{"compound": "m-HfO₂", "system": "vacancy–indium complex (V_O–In_Hf), O site type: 3 × Hf at mean 2.08 Å, spin polarization 0 μB at q = +1 and 1 μB at q = 0", "method": "HISS", "remark": "one charge is never the lowest (negative U); such barriers missed their lab check, and real ones can be far lower", "classical thermal barrier for electron capture from the 1D configuration-coordinate model, starting charge state +1 [eV]": 0.09, "Marcus-theory energy barrier to electron capture, initial charge +1 [eV]": 0.06}
{"compound": "beta-Si₃N₄", "space_group": "P6₃/m", "system": "silicon self-interstitial, net spin moment: 0 μB for charge 0, 1 μB for charge -1", "method": "DD-r²SCAN", "remark": "the spin is unsure; a lower electronic state was found; one vibration describes it poorly; from an extrapolated curve; such barriers missed their lab check, and real ones can be far lower", "classical thermal barrier for electron capture from the 1D configuration-coordinate model, starting charge state 0 [eV]": 0.18}
{"compound": "beta-Ga₂O₃", "space_group": "C2/m", "system": "oxygen-site arsenic, O site type: 4 × Ga at mean 2.01 Å, spin polarization 0 μB at q = +3 and 1 μB at q = +2, metastable minimum used for q = +2", "method": "r2SCAN", "remark": "it has rearranged away from the named sites; one charge is never the lowest (negative U); the host also self-traps holes; such barriers missed their lab check, and real ones can be far lower", "ΔEb for hole capture, q = +2 (classical, from potential energy curves along the configuration coordinate) [eV]": 0.12}
{"compound": "Si", "system": "vacancy–tin complex (V_Si–Sn_Si), net spin moment: 1 μB for charge -1, 0 μB for charge -2", "method": "HISS", "remark": "it has rearranged away from the named sites; such barriers missed their lab check, and real ones can be far lower", "classical thermal barrier for electron capture from the 1D configuration-coordinate model, starting charge state -1 [eV]": 0.18, "Marcus-theory energy barrier to electron capture, initial charge -1 [eV]": 0.19}
{"compound": "4H-SiC", "space_group": "P63mc", "system": "Be on C's site, on the quasi-cubic site of C, net spin 3 μB at charge +1 and 2 μB at charge 0", "method": "HISS", "remark": "one charge is never the lowest (negative U); the same atoms are lower as another defect; the spin is unsure; from an extrapolated curve; such barriers missed their lab check, and real ones can be far lower", "classical thermal barrier for electron capture from the 1D configuration-coordinate model, starting charge state +1 [eV]": 1.32}
{"compound": "alpha-quartz SiO₂", "system": "vacancy–boron complex (V_O–B_Si), spin-polarized, total moment 0 μB at charge state +1 and 1 μB at charge state 0, not the lowest-energy structure but a metastable one at charge state 0", "method": "HSE06", "remark": "one vibration describes it poorly; from an extrapolated curve; such barriers missed their lab check, and real ones can be far lower", "classical thermal barrier for electron capture from the 1D configuration-coordinate model, starting charge state +1 [eV]": 0.08, "Marcus-theory energy barrier to electron capture, initial charge +1 [eV]": 0.02}